Computed values

| Compound | Symmetry | Theory | Remark | Result |
|---|---|---|---|---|
| LaAuAs2 | Pnma, no. 62 | r²SCAN | - | states at Fermi level with spin-orbit coupling 0.13 per eV per atom |
| MgAg2Au3 | Cmmm, no. 65 | r²SCAN | - | states at Fermi level with spin-orbit coupling 0.28 per eV per atom |
| Pt3AuB | R-3m | r²SCAN | - | states at Fermi level with spin-orbit coupling 0.34 per eV per atom |
| Sr2Mg6IrPt | Fm-3m | r²SCAN | - | states at Fermi level with spin-orbit coupling 0.40 per eV per atom |
| Sc2BiS | R3m, no. 160 | r²SCAN | - | states at Fermi level with spin-orbit coupling 0.73 per eV per atom |
| Pd3Pt3Ge2 | Pmmm, no. 47 | r²SCAN | - | states at Fermi level with spin-orbit coupling 0.33 per eV per atom |
| Ba4RhSb | C2/c, no. 15 | r²SCAN | - | states at Fermi level with spin-orbit coupling 0.64 per eV per atom |
| Hf2ZrSn | P4/mmm, no. 123 | r²SCAN | - | states at Fermi level with spin-orbit coupling 0.77 per eV per atom |
| VRh4Pt | Cmmm, no. 65 | r²SCAN | - | states at Fermi level with spin-orbit coupling 0.71 per eV per atom; cohesive energy with spin-orbit coupling 5.46 eV/atom |
| TlBa2Cu2AmO7 | Pmm2 | r²SCAN | - | states at Fermi level with spin-orbit coupling 0.29 per eV per atom |
| CaCuZnSn2 | I-4m2, no. 119 | r²SCAN | - | states at Fermi level with spin-orbit coupling 0.20 per eV per atom |
| SrPdPtGa5 | Imm2, no. 44 | r²SCAN | - | states at Fermi level with spin-orbit coupling 0.26 per eV per atom |
| AmMg2H6 | P4/mmm | r²SCAN | - | states at Fermi level with spin-orbit coupling 0.04 per eV per atom |
| BaGa2Sn2 | I4/mmm, no. 139 | r²SCAN | - | states at Fermi level with spin-orbit coupling 0.34 per eV per atom |
| Sc4RhPt2Ag | R-3m, no. 166 | r²SCAN | - | states at Fermi level with spin-orbit coupling 0.52 per eV per atom |
| Er2YbS4 | Pnma, no. 62 | r²SCAN | 4f levels left out | states at Fermi level with spin-orbit coupling 0.74 per eV per atom |
| Cu2SnP | Pmmn, no. 59 | r²SCAN | - | states at Fermi level with spin-orbit coupling 0.42 per eV per atom |
| Pa2Os2In | P4/mbm | r²SCAN | - | states at Fermi level with spin-orbit coupling 0.82 per eV per atom |
| NbCo2Ir | P4/mmm | r²SCAN | - | states at Fermi level with spin-orbit coupling 0.57 per eV per atom; cohesive energy with spin-orbit coupling 5.75 eV/atom |
| Ag6InSn | P-6m2, no. 187 | r²SCAN | - | states at Fermi level with spin-orbit coupling 0.28 per eV per atom |
| TaVMn2 | Pmma, no. 51 | r²SCAN | - | states at Fermi level with spin-orbit coupling 0.52 per eV per atom; cohesive energy with spin-orbit coupling 4.75 eV/atom |
| AgAuSn2Te4 | P2/m, no. 10 | r2SCAN+rVV10 | - | states at Fermi level with spin-orbit coupling 0.33 per eV per atom |
| RhIn2Sn | Cmcm, no. 63 | r²SCAN | - | states at Fermi level with spin-orbit coupling 0.34 per eV per atom |
| LaAu3In | Cmcm, no. 63 | r²SCAN | - | states at Fermi level with spin-orbit coupling 0.49 per eV per atom |